Computed values

Cd4Mg3ZnO8 in P1, #1 | MACE-MPA-0 (machine-learned potential) | VRH shear modulus G: 29.97 GPa | VRH Young's modulus: 81.69 GPa | maximum zone-centre vibrational frequency of the computational cell: 509.1 1/cm | mixing energy relative to CdZnO2 and CdMgO2 in the Cm structure: -1.801 meV per atom | Hill-averaged Poisson ratio: 0.363 | longitudinal wave speed cL in a polycrystal: 5.203 km/s
MgAl2Se3S in Cm, #8 | HSE06 hybrid DFT | VRH shear modulus G: 20.77 GPa | VRH Young's modulus: 53.33 GPa | mixing energy relative to MgAl2Se4 and MgAl2S4 in the I-42m structure: 4.063 meV per atom | Hill-averaged Poisson ratio: 0.283 | longitudinal wave speed cL in a polycrystal: 4.515 km/s | vt (polycrystal): 2.481 km/s
IrNiGe2 in Pmc21, #26 | PET-OMat-S (machine-learned potential) | VRH shear modulus G: 61.73 GPa | VRH Young's modulus: 162.8 GPa | Hill-averaged Poisson ratio: 0.319 | longitudinal wave speed cL in a polycrystal: 4.575 km/s | vt (polycrystal): 2.360 km/s | Debye temperature derived from elastic moduli: 320.1 K
MgTaIr2 in P4/mmm, #123 | PET-OMAD-S (machine-learned potential) | VRH shear modulus G: 85.38 GPa | VRH Young's modulus: 219.9 GPa | elastic modulus C11: 295.5 GPa | elastic modulus C12: 114.3 GPa | elastic modulus C13: 132.8 GPa | elastic modulus C33: 214.2 GPa
PdPt3Te8 in R-3, #148 | DFT-LDA (remark: doubtful: differences from other cells or methods may come from unequal k-meshes, smearings or other settings) | VRH shear modulus G: 34.65 GPa | VRH Young's modulus: 94.03 GPa | elastic modulus C11: 154.0 GPa | elastic modulus C12: 87.91 GPa | elastic modulus C13: 85.65 GPa | elastic modulus C33: 157.7 GPa
IrRh2Co3Ni2 in C2/m, #12 | MACE-MPA-0 (machine-learned potential) | VRH shear modulus G: 123.1 GPa | VRH Young's modulus: 314.3 GPa | maximum zone-centre vibrational frequency of the computational cell: 251.9 1/cm | mixing energy relative to IrRh2Ni5 and IrRh2Co5 in the I4/mmm structure: -1.866 meV per atom | Hill-averaged Poisson ratio: 0.277 | longitudinal wave speed cL in a polycrystal: 5.880 km/s
Fe2CoPt3 in P2/m | EAM (force field) | VRH shear modulus G: 59.86 GPa | VRH Young's modulus: 164.7 GPa | Hill-averaged Poisson ratio: 0.375 | longitudinal wave speed cL in a polycrystal: 4.292 km/s | vt (polycrystal): 1.917 km/s | Debye temperature derived from elastic moduli: 274.9 K
LiSrBi in P4/nmm | r2SCAN meta-GGA | VRH shear modulus G: 23.21 GPa | VRH Young's modulus: 56.00 GPa | elastic modulus C11: 69.77 GPa | elastic modulus C12: 12.07 GPa | elastic modulus C13: 20.95 GPa | elastic modulus C33: 42.55 GPa